Simulation summary

With HSE06 on r2SCAN geometries, we obtain for an In atom (bonded to 6 O; 3.80 Å from the defect) at interstitial H (charge -1; as a hydroxyl; nearest metals Zn at 2.4 Å, Zn at 2.4 Å, Zn at 2.5 Å, In at 2.5 Å and In at 3.1 Å) in amorphous indium zinc oxide with an atomic In:Zn ratio of 5:1 (remark: such values missed their lab check, which had only other elements; a learned potential made the glass; metals trap two of the electrons, and in HSE06 such forms are almost never as stable as charge +1; includes a lasting rearrangement of the glass) a ¹¹⁵In NMR quadrupolar coupling parameter C_Q of -139 MHz.
Calculations on an In atom (with a share of the trapped electrons; neighbours O at 2.07, 2.19, 2.25 and 2.28 Å; nearest metal Ga at 2.68 Å; 1.69 Å from the defect) at an O vacancy (charge 0; the missing O was bonded to 2 In and 2 Ga; nearest metals In at 1.7 Å, Ga at 1.7 Å, In at 2.1 Å, Ga at 2.9 Å and Ga at 3.6 Å) in amorphous indium gallium oxide with an atomic In:Ga ratio of 2:1 with HSE06 on r2SCAN geometries (remark: such values missed their lab check, which had only other elements; a learned potential made the glass; includes a lasting rearrangement of the glass) yield a ¹¹⁵In NMR quadrupolar coupling parameter C_Q of -305 MHz and a ηQ of 0.20.